1. LaScAl2O6 [I-42m]: WC calculated VBM–CBM gap 3.10 eV